{"formula": "orthorhombic La₂Ag₅Zn₃", "sg": "Ibam, no. 72", "xc": "r2SCAN", "formation energy [eV/atom]": -0.24}
{"formula": "orthorhombic HfBe", "sg": "Cmcm, no. 63", "xc": "r2SCAN", "formation energy [eV/atom]": -0.10}
{"formula": "tetragonal Zr₁₂AgAl₃", "sg": "P4/mmm, no. 123", "xc": "r2SCAN", "formation energy [eV/atom]": -0.23}
{"formula": "orthorhombic Ca₆CuAg₂", "sg": "Immm, no. 71", "xc": "r2SCAN", "formation energy [eV/atom]": -0.10}